Calculations on Y8SeS3 in R-3m with r²SCAN+rVV10 yield an Y 4d PDOS per atom integrated over occupied states of 2.1, a mean energy of the filled yttrium 4d states measured from the Fermi level of -2.34 eV, a Se 4p PDOS per atom integrated over occupied states of 4.5, a mean energy of the filled selenium 4p states measured from the Fermi level of -5.18 eV, a S 3p PDOS per atom integrated over occupied states of 4.6 and a mean energy of the filled sulfur 3p states measured from the Fermi level of -5.47 eV.
Calculations on ZnBeTe2 in Pmc21 with r²SCAN+rVV10 yield an energy above the convex hull of 18 meV/atom, a cohesive energy E_c of 3.12 eV per atom, a ρ of 5.44 g/cm³ and a formation enthalpy with spin-orbit coupling of -0.470 eV per atom.
Calculations on Cs₂AuBr₇ in I4/mmm with r²SCAN+rVV10 yield an electron effective mass of 0.36 m_e.
Calculations on Ag₂CdSnTe₃S in Cm with r²SCAN+rVV10 yield a Sn 5p PDOS per atom integrated over occupied states of 2.1, a Te 5s PDOS per atom integrated over occupied states of 1.8, a normalized first moment of the occupied Te 5s projected density of states about the VBM of -11.35 eV, a Te 5p PDOS per atom integrated over occupied states of 4.6, a normalized first moment of the occupied Te 5p projected density of states about the VBM of -2.66 eV and a S 3p PDOS per atom integrated over occupied states of 4.9.